According to r²SCAN, rhombohedral LaRuIr₂Al₄ (#166) has a D(E_F) with spin-orbit interaction of 0.42 per eV per atom and a cohesive energy with SOC of 5.48 eV per atom.
At the r²SCAN level, orthorhombic Cu₂AuSi (#25) shows a D(E_F) with spin-orbit interaction of 0.28 per eV per atom.
At the r2SCAN+rVV10 level, monoclinic Na₂CeSnSe₄ (#10) shows a D(E_F) with spin-orbit interaction of 0.92 per eV per atom.
According to r²SCAN, orthorhombic ScPt (#62) has a D(E_F) with spin-orbit interaction of 0.58 per eV per atom and a cohesive energy with SOC of 5.86 eV per atom.
According to r2SCAN+rVV10, tetragonal Ca₈Bi₅S (#82) has a D(E_F) with spin-orbit interaction of 0.32 per eV per atom.
According to r²SCAN, cubic ScRuPtGa (#216) has a D(E_F) with spin-orbit interaction of 0.10 per eV per atom.
According to r²SCAN, WMoNiRu (Pmmm) has a D(E_F) with spin-orbit interaction of 0.62 per eV per atom.
According to r²SCAN, Y4TeSeS2 (P2/m) has a D(E_F) with spin-orbit interaction of 0.30 per eV per atom.
At the r²SCAN level, tetragonal Sc₃Pt₂Ga (#123) shows a D(E_F) with spin-orbit interaction of 0.46 per eV per atom.
According to r2SCAN+rVV10, monoclinic NiPtSe₄ (#10) has a D(E_F) with spin-orbit interaction of 0.32 per eV per atom.
According to r²SCAN, rhombohedral Ca₃Ag₈Au (#160) has a D(E_F) with spin-orbit interaction of 0.39 per eV per atom.
At the r²SCAN level, CrSb2O2Se3 (I4/mmm) shows a D(E_F) with spin-orbit interaction of 0.48 per eV per atom.
According to r²SCAN, Rh3Pt (C2/m) has a D(E_F) with spin-orbit interaction of 1.38 per eV per atom and a cohesive energy with SOC of 5.25 eV per atom.
According to r2SCAN+rVV10, rhombohedral Tl₆PaCl₁₂ (#148) has a D(E_F) with spin-orbit interaction of 0.59 per eV per atom.
At the r²SCAN level, Sc6Co2Bi (Immm) shows a D(E_F) with spin-orbit interaction of 0.63 per eV per atom.
At the r²SCAN level, orthorhombic Y₃Ir₂Si₂ (#63) shows a D(E_F) with spin-orbit interaction of 0.45 per eV per atom and a cohesive energy with SOC of 5.97 eV per atom.
According to r²SCAN, tetragonal BaNi₂Sn₂ (#129) has a D(E_F) with spin-orbit interaction of 0.68 per eV per atom.
According to r²SCAN, cubic ScMgIr₄ (#216) has a D(E_F) with spin-orbit interaction of 0.98 per eV per atom and a cohesive energy with SOC of 5.77 eV per atom.
At the r²SCAN level, Sr2Pt6GeAs (C2/m) shows a D(E_F) with spin-orbit interaction of 0.36 per eV per atom.
At the r²SCAN level, NbFeIrPt (I-4m2) shows a D(E_F) with spin-orbit interaction of 0.51 per eV per atom and a cohesive energy with SOC of 6.15 eV per atom.
At the r²SCAN level, Pd3PtCu3 (R-3) shows a D(E_F) with spin-orbit interaction of 0.81 per eV per atom.
According to r²SCAN, hexagonal Zr₅CoSb₃ (#193) has a D(E_F) with spin-orbit interaction of 0.53 per eV per atom.
According to r²SCAN, orthorhombic Zr₂PdPt (#31) has a D(E_F) with spin-orbit interaction of 0.64 per eV per atom.
At the r²SCAN level, tetragonal Ca₂Cu₄SnAs₃ (#115) shows a D(E_F) with spin-orbit interaction of 0.28 per eV per atom.
According to r²SCAN, orthorhombic TaVCoPt (#47) has a D(E_F) with spin-orbit interaction of 0.55 per eV per atom and a cohesive energy with SOC of 5.86 eV per atom.
At the r²SCAN level, orthorhombic Ag₃Au₈Zn₂ (#65) shows a D(E_F) with spin-orbit interaction of 0.23 per eV per atom.
At the r²SCAN level, tetragonal Ba₂MgRh₄Sn₃ (#115) shows a D(E_F) with spin-orbit interaction of 0.46 per eV per atom.
At the r²SCAN level, tetragonal SrPtZn (#129) shows a D(E_F) with spin-orbit interaction of 0.24 per eV per atom.
At the r²SCAN level, hexagonal MnSn (#194) shows a D(E_F) with spin-orbit interaction of 0.35 per eV per atom.
According to r2SCAN+rVV10, SnGe2Te3 (Immm) has a D(E_F) with spin-orbit interaction of 0.004 per eV per atom.
According to r²SCAN, tetragonal Pt₂RhIn (#123) has a D(E_F) with spin-orbit interaction of 0.85 per eV per atom.
According to r²SCAN, orthorhombic ScPt₂In₂ (#59) has a D(E_F) with spin-orbit interaction of 0.44 per eV per atom.